According to PBEsol+DMFT, NaLi2CrO4 (space group I-42m, #121) has a largest lasting moment of a d shell in the paramagnet of 0.929 μB and a largest instantaneous moment of a d shell of 1.771 μB. According to HSE06, the (110) facet of ScPd5Zn4 (space group P4/mmm, #123) (9.0 Å film) has a density of states within about 0.2 eV of the Fermi level of 0.272 states/eV per atom. At the r2SCAN level, ZrV2B2 (space group I4/mmm) (remark: doubtful: it includes the strain energy of another functional's geometry) shows an energy of formation of -0.68 eV/atom. At the HSE06 level, substitutional Ag on the Ni site (next to 4 Mn, 4 Ni and 4 Pt) in Mn3Co2Pt3Ni4 (space group P4mm, #99) (25% Ag) shows a density of states within about 0.4 eV of the Fermi level of 0.308 states/eV per atom, a spin polarisation near the Fermi level of -16.39 %, a net spin moment of the cell of 19.4 μB and a largest spin moment on one atom of 4.317 μB. At the OFR2 level, neutral O in an interstitial position in Ag2RhCl6 (space group R-3, #148) (36-atom cell) shows a density of states within about 0.4 eV of the Fermi level of 0.690 states/eV per atom. At the PET-OMat-S+D3(BJ) (machine-learned potential) level, Cd3Hg3SeTe5 (space group P3m1, #156) shows a bulk modulus of 40 GPa. According to WC, the (101) surface of CaRhSb2 (space group P4/nmm) (7.9 Å film) (remark: doubtful: it includes the strain energy of another functional's geometry) has a surface energy of 0.66 J/m2. At the r2SCAN level, the (110) facet of Au2Cu3 (space group I4/mmm, #139) (8.6 Å film) shows a density of states within about 0.2 eV of the Fermi level of 0.299 states/eV per atom. According to r2SCAN, the (100) surface of La4SnSe3 (space group I4/mmm) (9.2 Å film) has a surface energy of 0.56 J/m2. At the LDA level, the (100) facet of Be2SnGeP4 (space group I-4, #82) (7.9 Å film) (remark: doubtful: it includes the strain energy of another functional's geometry) shows a surface energy of 1.26 J/m2. At the SCAN level, substitutional Mn on the Ru site in half-Heusler VRuSb (1 in 8) (remark: doubtful) shows a calculated gap between filled and empty levels of 0.000 eV. According to LDA, the (110) facet of V3Au2 (space group I4/mmm, #139) (4.3 Å film) (remark: doubtful: it includes the strain energy of another functional's geometry) has a surface energy of 2.25 J/m2. At the r²SCAN+SOC level, the (100) facet of ScW (space group P4/nmm, #129) (11.2 Å film) (remark: doubtful: it includes the strain energy of another functional's geometry) shows a surface energy of 2.31 J/m2. According to PBEsol, a neutral As vacancy (site 2 of 3) in InAl7P5As3 (space group Cm, #8) (32-atom cell) (remark: doubtful) has a net spin moment of the cell of 0.112 μB and a largest spin moment on one atom of 0.014 μB. At the r2SCAN level, a neutral Sn vacancy in La4Ga3Sn (space group Pmm2, #25) (32-atom cell) shows a density of states within about 0.4 eV of the Fermi level of 0.973 states/eV per atom. At the r²SCAN+D3(BJ)-ATM level, a sheet of OsO2Cl2 (space group I4/mmm) (1 layer) (remark: doubtful) shows a cleavage energy of 0.22 J/m2. According to r2SCAN, the (100) surface of MgCd2Hg2S5 (space group Imm2) (4.1 Å film) has an electron affinity of 4.02 eV. At the PBEsol level, FeCo8S8 (space group Fm-3m) shows a density of states within about 0.4 eV of the Fermi level of 0.480 states/eV per atom. At the HSE06 level, the (100) facet of ScNbPt2Sn2 (space group Pmn21, #31) (8.8 Å film) (remark: doubtful: it includes the strain energy of another functional's geometry) shows a surface energy of 1.85 J/m2. At the PET-OMAD-S (machine-learned potential) level, TaNb4Ga3 (space group I4/mcm, #140) shows a volume of 16.5 Å³/atom. At the GAM level, a neutral Br self-interstitial in KAs4O6Br (space group P6/mmm, #191) (36-atom cell, from the pure elements) (remark: doubtful: it includes the strain energy of another functional's geometry) shows a defect formation energy of 2.35 eV. At the PBEsol+DMFT level, a neutral Hg vacancy in MnHgSe2 (space group P63/mmc) (32-atom cell) shows a largest lasting moment of a d shell in the paramagnet of 3.126 μB and a largest instantaneous moment of a d shell of 3.368 μB. At the HSE06 level, the (010) facet of Sc3GaAlN5 (space group Imm2, #44) (8.8 Å film) shows a surface energy of 1.08 J/m2. According to LDA, the (100) facet of YBiV2O8 (space group I-4m2, #119) (3.6 Å film) has an ionization energy of 7.35 eV. At the PBEsol+D3(BJ) level, the (100) facet of Mg4ZnIn5 (space group P-1, #2) (10.1 Å film) shows a work function of 3.77 eV. According to LDA, substitutional Sb on the Se site in Cd2Zn2S3Se (space group P2, #3) (1 in 4) (remark: doubtful: the moment doesn't fit the electron count, so bands are partly filled on this k-mesh) has a net spin moment of the cell of 0.633 μB and a largest spin moment on one atom of 0.299 μB. According to PBEsol, Nd2CuZn4Ga3 (space group P-4m2, #115) has a volume of 18.0 Å³/atom. According to r2SCAN, the (100) facet of BaSe2S (space group P-421m, #113) (3.5 Å film) has an ionization energy of 4.40 eV. According to PBEsol, the (001) facet of Y5InTe4 (space group I4/m, #87) (9.1 Å film) has a calculated band gap of 0.00 eV. According to LDA, the (110) facet of Mo4Cr (space group I4/m, #87) (14.6 Å film) has a density of states within about 0.2 eV of the Fermi level of 0.813 states/eV per atom. According to r²SCAN+rVV10, the (110) facet of TiW4 (space group I4/m, #87) (5.0 Å film) has a work function of 4.24 eV. According to PBEsol, the (010) facet of Al5As2Sb3 (space group Cm, #8) (4.2 Å film) has an ionization energy of 5.30 eV.